DFT results

Calculations on Pb2ZrTiO6 (P4/mmm) with SevenNet-l3i5 (machine-learned potential) yield a second-order elastic constant C44 of 69.07 GPa.

With Stillinger-Weber (force field), we obtain for Cd2HgS2Se (P3m1) a second-order elastic constant C44 of 29.06 GPa, a ν_VRH of 0.268, a polycrystalline longitudinal sound velocity of 4.085 km/s, a v_t (polycrystal) of 2.299 km/s and a Debye characteristic temperature from elastic data of 257.4 K.